Calculated properties

Within a mean-field microkinetic model on rev-vdW-DF2 (worse than guessing on published processes), thermal ALD of IrAl on Al/Ir-terminated IrAl(110) from Ir(EtCp)(cod), then Al(C2H5)3 (doses: 10 Pa for 2 s then 100 Pa for 10 s, with 5 s purges, cod: 1,5-cyclooctadiene) (remark: this model missed its lab check; the model has no sink for the precursor's carbon, so any that stays limits growth; no growth of IrAl; that may be false, as this functional puts deposition too far uphill) is found to have a net Al growth per cycle (100 °C) of 0.00 atoms/nm², a net Ir growth per cycle (100 °C) of 0.00 atoms/nm², a net Al growth per cycle (200 °C) of 0.00 atoms/nm² and a net Ir growth per cycle (200 °C) of 0.00 atoms/nm². Within DFT-HSE06, La on Zr's site next to interstitial H in ZrSiO4 (I41/amd) (charge +1, spin 1/2, about C1 symmetry, nucleus: Si with 4 O at 1.60 to 1.68 Å, 1.68 Å from the atom with the most spin) (remark: this charge is never the stable one; the isotropic part lacks core polarization) is found to have an isotropic ²⁹Si hyperfine coupling a of 18.7 MHz and an axial ²⁹Si hyperfine coupling b (A∥ = a + 2b) of -0.79 MHz. MoO2Br2* → MoO2Br* + Br* on Mo(321) precovered with 7.2 CH3/nm² (simulation cell of 1.11 nm² in the surface plane) was studied in r2SCAN+rVV10//rev-vdW-DF2 (remark: the same calculation in rev-vdW-DF2 missed its lab check on clean surfaces' barriers; the layer rearranges into a higher form than its reference, and a lower one may exist; the search may have missed a lower arrangement of the layer; the clean surface's value is doubtful; further bonds break past the saddle), where its energy of the transition state less that on the clean surface, both relative to the gas equals 3.59 eV. W on Hf's site next to Zr on Hf's site in monoclinic HfO2 (P21/c) (charge 0, spin 1, about C1 symmetry, nucleus: Hf with 7 O at 2.04 to 2.25 Å, 3.41 Å from the atom with the most spin) was studied in DD-PBE0 on HSE06 geometries, where its net spin on the atom (in its Voronoi cell) equals 0.005 electrons. An O atom (bonded to 3 Ga at 1.87 to 1.90 Å) in amorphous indium-gallium oxide (1:5 In:Ga) (sample 5, generated by quenching, no defect introduced) was studied in HSE06 on r2SCAN geometries (remark: such values missed their lab check; a learned potential made the glass), where its quadrupole coupling C_Q of ¹⁷O equals 5.80 MHz. Within rev-vdW-DF2, an ordered monolayer of the phosphonic acid C4H11O3P (R-PO(OH)2 → RPO3H* + ½ H2, R = butyl) on pristine (100) face of TiC (surface density 4.29 molecules per nm², 2 in each cell) (remark: this kind of calculation missed its lab check) is found to have a monolayer thickness (from the uncoated surface's top atom to the molecules', not counting H) of 7.2 Å. A freestanding 0.74-nm-diameter nanowire oriented along the [2-1-10] direction of rhenium (Re) (No. 194) (8-atom repeat unit) was studied in PBEsol on rescaled r2SCAN geometries (remark: this method missed its lab check on elements' work functions; partly reconstructed from the ideal cut), where its work function equals 4.72 eV. Within LC-ωPBE-D3(BJ)/SMD//B3LYP-D4, the aqueous cleavage of the Si-O bond of SiF3-OGa(OH)2(H2O) (a cluster model of a silicate of Ga) by water (helped by H3PO4) (3 further explicit waters, etchant at 1 mol/L, associative path) (remark: this method missed its lab check; the change with temperature is unreliable; the vibrations don't confirm a saddle; the metal has fewer neighbors than in many solids, so may react far more easily than its film; the metal may hold too few waters; forms with a further bridge, which can be much lower, were left out) is found to have a log10 of the Eyring rate per bond in s⁻¹ (80 °C, 1 mol/L of etchant) of 7.1 and a log10 of the Eyring rate per bond in s⁻¹ (160 °C, 1 mol/L of etchant) of 6.8. *H2O → *OH + *H over Rh(100) was studied in rev-vdW-DF2 (remark: not checked against measurements), where its reaction energy (each species adsorbed separately) equals -0.31 eV. An O atom (bonded to 2 In and 1 Ga; to 2 In, 1 Ga and 1 Zn without the defect; 3.19 Å from the defect) at interstitial H (charge +1; as a hydroxyl; nearest metals In at 2.7 Å, In at 2.7 Å, In at 2.9 Å, Zn at 3.1 Å and In at 3.1 Å) in amorphous In-Ga-Zn oxide (In:Ga:Zn = 10:1:1) was studied in DFT-r2SCAN (remark: such values missed their lab check; a learned potential made the glass), where its quadrupole coupling C_Q of ¹⁷O equals 4.31 MHz and its field-gradient asymmetry η equals 0.77. Si-H scission in SiH2(CH3)-H, a cluster model of hydrogen-rich SiC or SiCO, by OH⁻ in water (3 additional explicit water molecules, 1 M etchant, associative mechanism) was studied in DLPNO-CCSD(T)/CBS//B3LYP-D4 plus ωB97M-V/SMD solvation (remark: this method missed its lab check), where its Gibbs energy barrier at 25 °C (largest rise from the reactants or any minimum reached first) equals 72.1 kJ/mol and its log10 of the Eyring rate per bond in s⁻¹ (25 °C, 1 mol/L of etchant) equals 0.2. Within rev-vdW-DF2, an ordered monolayer of the thiol C4H10S (R-SH → RS* + ½ H2, R = butyl) on bare Nb(110) surface (surface density 3.72 molecules per nm², 2 in each cell) is found to have a number of gauche bonds in the tails of 0 per cell, a mean number of bonds to the surface of 4 per molecule and a mean bond length from the molecule's S to the surface's Nb of 2.60 Å. An O atom (bonded to 1 Si at 1.62 Å and 1 Hf at 1.94 Å with an angle of 178°; 2.1 Å from the defect's centre; 0.5 Å into the amorphous HfSiO4 from the interface) at an O vacancy (charge 0; 0.4 Å into the amorphous HfSiO4 from the interface) in a stack of HfSiO4/Si(001) was studied in PBEsol ΔSCF on HSE06 geometries (remark: atoms' shifts narrowly missed their lab check; one small model of the interface), where its core-level O 1s binding-energy shift (relative to the mean line inside the amorphous HfSiO4 without the defect) equals -0.58 eV, its initial-state part of the O 1s shift (relative to the mean line inside the amorphous HfSiO4 without the defect) equals 0.12 eV and its final-state (screening) part of the O 1s shift (relative to the mean line inside the amorphous HfSiO4 without the defect) equals -0.70 eV. Ru in place of one Al atom in the top plane of the Al/Ru-terminated RuAl(110) surface was studied in r2SCAN+rVV10 on rescaled rev-vdW-DF2 geometries (remark: the same calculation in rev-vdW-DF2 missed its lab check on pure metals; the slab may have a lower magnetic state; reference state: magnetic, but relaxed without spin), where its segregation energy (from the like site 4.2 Å deep, negative if this site is favored) equals -0.04 eV. Within LAK on r2SCAN geometries, an O atom (bonded to 2 In and 1 Zn; 3.97 Å from the defect) at an O vacancy holding one H (charge +1; as H on metal; the missing O was bonded to 1 In, 1 Ga and 1 Zn; nearest metals Zn at 1.9 Å, In at 2.2 Å, In at 3.0 Å, Zn at 3.1 Å and Zn at 3.1 Å) in amorphous In-Ga-Zn oxide (In:Ga:Zn = 2:1:3) (remark: such values missed their lab check; a learned potential made the glass; includes a lasting rearrangement of the glass) is found to have a quadrupole coupling C_Q of ¹⁷O of 4.17 MHz. Within rev-vdW-DF2, an ordered monolayer of the alkyne C12H5F17 (R-C≡CH → RCC* + ½ H2, R = 1H,1H,2H,2H-perfluorodecyl) on bare Ru(0001) surface (surface density 2.65 molecules per nm², 1 in each cell) (remark: not checked against measurements) is found to have a reaction energy per molecule (from the uncoated surface and the gas, negative if favourable) of -3.29 eV, a reaction energy per area (from the uncoated surface and the gas, negative if favourable) of -8.7 eV/nm² and a work function of the uncoated surface of 5.35 eV. Y(Si) in zinc blende SiGe (an ordered alloy, charge 0, spin 1/2, about Cs symmetry, nucleus: Ge with 4 Si at 2.39 to 2.42 Å, 3.19 Å from the atom with the most spin, mean of 2 alike) was studied in DFT-HSE06 (remark: sensitive to the k-mesh; rough, as it's sensitive to the k-mesh; the isotropic part lacks core polarization), where its principal ⁷³Ge hyperfine value (smallest in size) equals -9.64 MHz, its principal ⁷³Ge hyperfine value (middle in size) equals -10.2 MHz and its principal ⁷³Ge hyperfine value (largest in size) equals -12.8 MHz. An O atom (bonded to 1 In and 2 Ga; 3.61 Å from the defect) at interstitial H (charge +1; as a hydroxyl; nearest metals Ga at 2.4 Å, Ga at 2.8 Å, Ga at 2.8 Å, Zn at 2.8 Å and Ga at 2.9 Å) in a-In–Ga–Zn–O with cation ratio In:Ga:Zn = 1:2:1 was studied in LAK on r2SCAN geometries (remark: such values missed their lab check; a learned potential made the glass; includes a lasting rearrangement of the glass), where its quadrupole coupling C_Q of ¹⁷O equals 5.42 MHz. Within HSE06 on r2SCAN geometries, an In atom (with a share of the trapped electrons; neighbours O at 2.17, 2.19, 2.23, 2.38 and 2.50 Å; nearest metal In at 2.86 Å; 1.93 Å from the defect) at an O vacancy holding one H (charge -1; as H on metal; the missing O was bonded to 2 In and 1 Zn; nearest metals In at 1.8 Å, In at 1.9 Å, Zn at 2.2 Å, Ga at 3.3 Å and Zn at 3.5 Å) in amorphous InGaZnO4 cooled from the melt at 3 K/ps (remark: such values missed their lab check, which had only other elements; a learned potential made the glass; it may ionize in a larger cell; metals trap two of the electrons, and in HSE06 such forms are almost never as stable as charge +1) is found to have a quadrupole coupling C_Q of ¹¹⁵In of -229 MHz and a field-gradient asymmetry η of 0.45. Within harmonic transition-state theory on rev-vdW-DF2, SiH3Cl(a) → SiH2Cl(a) + H(a) on Si-terminated t-MoSi2(112) predosed to a coverage of 8.1 Cl atoms/nm² (simulation cell of 1.24 nm² in the surface plane) (remark: this method missed its lab check on clean surfaces' barriers; the surface itself rearranges; the layer has a lower arrangement that the search missed; the layer rearranges into a higher form than its reference, and a lower one may exist; may include a further rebuilding of the surface) is found to have a log10 of the forward rate constant in s⁻¹ (200 °C) of -5.8, a log10 of the forward rate constant in s⁻¹ (300 °C) of -2.7 and a log10 of the forward rate constant in s⁻¹ (400 °C) of -0.4. Within DFT-r2SCAN, N on O's site in MgO (Fm-3m) (net spin 1 μB at charge +4 and 0 μB at charge +3) (remark: it has rearranged away from the named sites; the spin is unsure; an unsure charge correction; one charge would lose its carrier to a band; from an extrapolated curve; such values missed their lab check) is found to have a relaxation energy (charge +4, from the geometry of charge +3) of 1.38 eV and a Huang Rhys factor (charge +4, from the geometry of charge +3) of 20. Within G0W0@ωB97X-D3(BJ)//ωB97X-D3(BJ), gaseous SbBr2(NH2) (name: amidodibromoantimony) (remark: not checked against measurements) is found to have a binding energy of occupied level 2 (counted from the highest, with levels of like energy grouped) of 10.2 eV, a binding energy of occupied level 3 (counted from the highest, with levels of like energy grouped) of 10.4 eV, a binding energy of occupied level 4 (counted from the highest, with levels of like energy grouped) of 10.9 eV, a binding energy of occupied level 5 (counted from the highest, with levels of like energy grouped) of 11.2 eV, a binding energy of occupied level 6 (counted from the highest, with levels of like energy grouped) of 11.8 eV and a binding energy of occupied level 7 (counted from the highest, with levels of like energy grouped) of 12.7 eV. Within r2SCAN+rVV10, the etch step (*N)Si(OH)3 + H2O(g) + H2O(g) → *NH + H2O(g) + Si(OH)4(g) (H2O breaking the last Si-N back bond, with a second H2O as the proton's relay; once the site has reacted with 2 H2O) on (0001) face of beta-Si3N4 carrying 6.0 OH and 6.0 NH groups per square nanometer (periodic slab with a lateral area of 1.50 nm²) (remark: one edge is a state of the slab's back; the reference surface relaxed to a lower form; the surface is metastable, as it has a lower form) is found to have a highest occupied level of the slab (before the step, relative to vacuum) of -6.47 eV, a lowest unoccupied level of the slab (before the step, relative to vacuum) of -1.83 eV and a highest occupied level of the slab (after the step, with any gaseous product gone, relative to vacuum) of -6.43 eV. Within ωB97M-V//ωB97X-D3(BJ), the gas-phase dissociation SbH(iPr)2 → SbH(iPr) + iPr (remark: not checked against measurements) is found to have a bond dissociation energy at 0 K of 2.17 eV.